Crystal; Case; Theory; Remark; Result
clean Si(001)-2×1; "band of the Si-Si stretch of SiH2 bonded to Cl and Si (mixed with the motion of the slab's own bonds; one mode per cell) at the reacting site after the step SiH3Cl(g) → SiH2Cl* + H* (at the two atoms of one dimer (bare Si and bare Si)), 2.4 nm² cell"; PBEsol; the product may have lower forms; mean length of the bonds involved in the stretch 2.337 Å
amorphous SiO2 with 4.1 OH per nm²; "band of the O-H stretch of hydrogen-bonded OH bonded to Si (the lower in wavenumber of 2 such; one mode per cell) at the reacting site before the step O-H* + SiMe2(NMe2)2 → O-SiMe(NMe2)2* + CH4, 1.5 nm² cell"; PBEsol; one small patch, and a learned potential made the glass; mean length of the bonds involved in the stretch 1.000 Å
(0001)-oriented α-Al₂O₃ with a bare surface; band of the Hf-Cl stretch of Cl bonded to Hf (one mode per cell) at the reacting site after the step HfCl4 → HfCl3* + Cl*, simulation cell of 1.4 nm²; PBEsol; the product may have lower forms; mean length of the bonds involved in the stretch 2.313 Å
amorphous HfO₂ surface carrying 6.7 × 10¹⁴ OH/cm²; band of the O-H stretch of hydrogen-bonded OH bonded to Hf (one mode per cell), simulation cell of 1.2 nm²; r2SCAN+rVV10; one small patch, and a learned potential made the glass; "mean length of the bonds involved in the stretch 0.970 Å; bond-parallel Cartesian force constant k∥ between the two bonded atoms 45.8 eV/Å²; H···O H-bond distance 2.19 Å"
NH₂/NH-terminated β-Si₃N₄(0001) (6.0 NH₂ nm⁻², 6.0 NH nm⁻²); band of the antisymmetric N-H stretch of weakly hydrogen-bonded NH2 bonded to Si (2 modes per cell) at the reacting site before the step N-H* + SiMe3Cl → N-SiMe2Cl* + CH4, simulation cell of 1.5 nm²; rev-vdW-DF2; -; mean length of the bonds involved in the stretch 1.021 Å